r²SCAN+rVV10 predicts that C$_4$H$_{10}$INO in P2$_1$/c has a formation energy of -0.29 eV atom⁻¹.
DFT-r2SCAN predicts that Zr$_2$FeCo in P4/mmm has a formation energy of -0.18 eV atom⁻¹.
DFT-r2SCAN predicts that La2Pt3GaSn4 in P-4m2 has a formation energy of -0.88 eV atom⁻¹.
r²SCAN+U predicts that RaCuO$_2$ in Cmcm has a formation energy of -1.80 eV atom⁻¹.
DFT-r2SCAN predicts that Ba$_2$Au$_3$Zn$_4$Sn in P$\bar{4}$m2 has a formation energy of -0.51 eV atom⁻¹.
r²SCAN+rVV10 predicts that Sr$_2$LaSe$_3$ in P$\bar{3}$m1 has a formation energy of -2.31 eV atom⁻¹.
r²SCAN+rVV10 predicts that C4H2Cl2N4O2 in C2/c has a formation energy of -0.13 eV atom⁻¹.
DFT-r2SCAN predicts that SrWNiP$_2$ in I$\bar{4}$m2 has a formation energy of -0.74 eV atom⁻¹.
DFT-r2SCAN gives Ca$_8$PtSn$_2$ in C2/m a formation energy of -0.60 eV atom⁻¹.
DFT-r2SCAN gives Co$_4$Ni in I4/m a formation energy of 0.01 eV atom⁻¹.
DFT-r2SCAN gives Mn$_3$Co$_8$Si$_5$ in Pm$\bar{3}$m a formation energy of -0.48 eV atom⁻¹.
DFT-r2SCAN predicts that Hf6Ni2S in C2/m has a formation energy of -0.56 eV atom⁻¹.
DFT-r2SCAN gives Sc$_4$SiCBi in Cmcm a formation energy of -0.78 eV atom⁻¹.
DFT-r2SCAN gives Ba$_2$NbVS$_6$ in C2/m a formation energy of -1.69 eV atom⁻¹.
r²SCAN+U+rVV10 predicts that Cr(BF$_4$)Cl in C2/m has a formation energy of -2.58 eV atom⁻¹.
r²SCAN+U predicts that LiMo$_2$O$_4$ in C2/c has a formation energy of -2.02 eV atom⁻¹.
r²SCAN+U predicts that YCrO$_3$ in R$\bar{3}$c has a formation energy of -3.17 eV atom⁻¹.
r²SCAN+rVV10 predicts that Cs2Hf(BO3)2 in R-3m has a formation energy of -2.86 eV atom⁻¹.
DFT-r2SCAN predicts that Y$_2$MgCu$_3$ in P$\bar{3}$m1 has a formation energy of -0.18 eV atom⁻¹.
DFT-r2SCAN predicts that Ba$_2$NpN$_3$ in Cmme has a formation energy of -1.12 eV atom⁻¹.
r²SCAN+U gives Ag$_3$FePd$_3$O$_8$ in C2/m a formation energy of -0.62 eV atom⁻¹.
DFT-r2SCAN predicts that MgNi2Sn2 in Pmmn has a formation energy of -0.24 eV atom⁻¹.
r²SCAN+rVV10 gives AgSe$_6$Cl$_2$ in P$\bar{1}$ a formation energy of -0.20 eV atom⁻¹.
DFT-r2SCAN gives MgAmSi$_2$O$_6$ in C2/c a formation energy of -3.05 eV atom⁻¹.
DFT-r2SCAN predicts that CsRb$_2$HgH$_5$ in I4/mcm has a formation energy of -0.22 eV atom⁻¹.
r²SCAN+rVV10 gives RbCuTiTe2Se in P21/m a formation energy of -0.94 eV atom⁻¹.
r²SCAN+rVV10 gives Li$_3$LaI$_6$ in C2 a formation energy of -1.49 eV atom⁻¹.
r²SCAN+rVV10 gives (Cl$_3$)(AsF$_6$) in P2$_1$/c a formation energy of -1.56 eV atom⁻¹.
DFT-r2SCAN gives Ba$_2$Rh$_3$Sn$_5$ in Ibam a formation energy of -0.62 eV atom⁻¹.
DFT-r2SCAN predicts that Mg$_4$Ag$_3$Bi in R$\bar{3}$m has a formation energy of -0.16 eV atom⁻¹.
DFT-r2SCAN gives BaPt$_2$SnSb in P2$_1$/m a formation energy of -0.90 eV atom⁻¹.
DFT-r2SCAN gives SrPdGa$_2$Ge in Imm2 a formation energy of -0.61 eV atom⁻¹.